{"formula": "Na3LiBi2", "sg": "P321", "xc": "DFT-r2SCAN", "net magnetic moment [μB per atom]": 0.0}
{"formula": "Pb₂Cl₃F", "sg": "Cmmm, No. 65", "xc": "DFT-HSE06", "net magnetic moment [μB per atom]": 0.0}
{"formula": "Fe(OH)3", "sg": "Pc", "xc": "r2SCAN+U+rVV10", "net magnetic moment [μB per atom]": 0.0}
{"formula": "L12 Pd3Sn", "sg": "Pm-3m", "xc": "DFT-PBE", "net magnetic moment [μB per atom]": 0.0}